Computed values

Calculations on the (10-10) facet of WN (P6_3/mmc) (thickness t = 4.9 Å) with GGA-PBEsol yield a surface energy γ of 1.46 J/m^2.
With GGA-PBEsol, we obtain for the (11-20) facet of rhombohedral perovskite CsGeCl3 (thickness t = 7.7 Å) (remark: doubtful: it includes the strain energy of another functional's geometry) a surface energy γ of 0.08 J/m^2.
With WC, we obtain for the (100) facet of ordered In0.8Ga0.2Sb (Imm2) (thickness t = 6.8 Å) (remark: doubtful: it includes the strain energy of another functional's geometry) a surface energy γ of 0.49 J/m^2.
With GGA-PBEsol, we obtain for the (10-10) surface of Si2CGe (P63mc) (14.7 Å film) a surface energy γ of 0.27 J/m^2.
With r²SCAN, we obtain for the (111) facet of Ta (Im-3m) (thickness t = 13.3 Å) (remark: doubtful: it includes the strain energy of another functional's geometry) a surface energy γ of 2.98 J/m^2. When Ta (bcc, Im-3m) is measured, the mean surface energy is 2.8 J/m².
With vdW-DF-cx, we obtain for the (100) facet of Pb2SnSe2Te (Imm2) (thickness t = 8.7 Å) (remark: doubtful: it includes the strain energy of another functional's geometry) a surface energy γ of 0.42 J/m^2.
With MACE-MPA-0+D3(BJ) (machine-learned potential), we obtain for the (110) facet of SrCaPCl (P4/mmm) (thickness t = 6.1 Å) a surface energy γ of 0.50 J/m^2.
With SevenNet-l3i5 (machine-learned potential), we obtain for the (10-10) facet of NiAs-type CrSb (P6_3/mmc) (thickness t = 6.8 Å) a surface energy γ of 0.92 J/m^2.